Calculated properties

formula, symmetry, system, functional, remark, result
YbPd2Pt, No. 123, -, r2SCAN, "doubtful: the average over energy may be far from the value at the Fermi level itself, and can even change the other way", density of states N(E) averaged over approximately EF ± 0.2 eV 4.480 states/eV per atom
CaFe2Si2, No. 139, -2% [001] uniaxial strain, r2SCAN, -, density of states N(E) averaged over approximately EF ± 0.2 eV 0.447 states/eV per atom; spin polarization ratio near the Fermi energy 35.24 %; largest atomic spin magnetic moment 2.262 μB